DFT results

The Sr-Nb pair (Sr_Hf–Nb_Hf) in m-hafnia (charge 0, spin 1/2, about C1 symmetry, nucleus: Hf with 7 O at 2.03 to 2.22 Å, 3.08 Å from the atom with the most spin) was studied in PBEsol on HSE06 geometries (remark: this charge is never the stable one; the isotropic part lacks core polarization), where its isotropic ¹⁷⁷Hf hyperfine coupling a equals -6.88 MHz and its axial ¹⁷⁷Hf hyperfine coupling b (A∥ = a + 2b) equals -0.28 MHz. A Co dopant on a Hf site in hafnon (hafnium silicate) (charge 0, spin 5/2, about Cs symmetry, nucleus: Hf with 8 O at 2.08 to 2.28 Å, 3.84 Å from the atom with the most spin) was studied in PBEsol on HSE06 geometries (remark: hardly checked against measurements for such a metal; the isotropic part lacks core polarization), where its isotropic ¹⁷⁷Hf hyperfine coupling a equals -2.29 MHz and its axial ¹⁷⁷Hf hyperfine coupling b (A∥ = a + 2b) equals -0.05 MHz.